First-principles data

Crystal, Case, Method, Remark, ⁹¹Zr nuclear quadrupole coupling constant (NQCC) [MHz], Local spin population from Voronoi analysis [electrons]
monoclinic ZrO₂, "La_{Zr}, charge 0, spin 1/2, about C1 symmetry, nucleus: Zr with 7 O at 2.06 to 2.26 Å, 6.83 Å from the atom with the most spin", r²SCAN on HSE06 geometries, "a lower, rearranged state exists", -22.0, 0.000